First-principles data

We ran HISS on La2Pd4Ga3Si (P-4m2, #115) and found that its calculated energy band gap is 0.00 eV. When Pt3Se (Cmcm, #63) (at a pressure of 12 GPa) is calculated with HSE06 (remark: doubtful: it relaxed to a cell whose proportions differ from the given one's by over 8%), the calculated energy band gap is 0.00 eV. When In2Al3N5 (C2/m) is calculated with HSE06, the calculated energy band gap is 3.31 eV. When MgZn5Se2Te4 (P3m1) (+2.25% uniaxial strain along [1-100]) is calculated with M06-SX, the calculated energy band gap is 1.69 eV. We ran r2SCAN on SnSiGe2 (Pmm2) (remark: doubtful: the gap is so narrow that the bands may be crossed or inverted) and found that its calculated energy band gap is 0.02 eV. We ran r2SCAN+rVV10 on ordered PdSe0.5S1.5 (P2_1, #4) (biaxial ε∥ = -1.6%, (001) plane) and found that its calculated energy band gap is 0.32 eV. We ran HSE06 on Hf2CrIr (P4/mmm) and found that its calculated energy band gap is 0.00 eV. We ran HSEsol on VRuCoSi3 (Pmm2) and found that its calculated energy band gap is 0.00 eV. We ran LDA on Y2ScGaN4 (Pmmm) and found that its calculated energy band gap is 0.35 eV. When AuCrS2 (P2/c, #13) is calculated with PBEsol+DMFT (remark: not the ground state), the calculated energy band gap is 0.58 eV. When TiCuSi (P6_3/mmc, #194) is calculated with HSE06, the calculated energy band gap is 0.00 eV. When Hf3Co4Al (R-3m, #166) is calculated with LAK, the calculated energy band gap is 0.00 eV. We ran HSE06 on TlCaSbBr6 (P312, #149) and found that its calculated energy band gap is 3.39 eV. We ran DD-RSH-CAM on GeH3BrClF (Pnma, #62) and found that its calculated energy band gap is 6.43 eV. When Cu2ZnSiS2Se2 (Fmm2, #42) (at a pressure of 12 GPa) is calculated with r2SCAN, the calculated energy band gap is 1.77 eV. When ferberite (FeWO4) (biaxial ε∥ = +1.5%, (001) plane) is calculated with optB88-vdW, the calculated energy band gap is 0.00 eV.